Calculated properties

Crystal	System	Functional	Remark	Net spin moment (charge state +1) [μB]	Length of the S atom's shortest bond, to C (charge state +1) [Å]	Intrinsic atomic orbital (IAO) charge of the S atom (charge state +1) [e]	Largest Hirshfeld spin of one atom, on S (charge state +1) [μB]
regular C-C bond with an added S atom near the SiO2/polar-face 4H-SiC interface (model 4)	1.1 Å into the 4H-SiC from interface 1, the Si face, (0001), of 4H-SiC against SiO2	HSE	one site in one model; the defect moves or rebonds away from this site	1	1.715	0.70	0.48